First-principles data

According to HSE06, CsSr2I5 (#63) has a net spin moment of 0.00 μB per atom.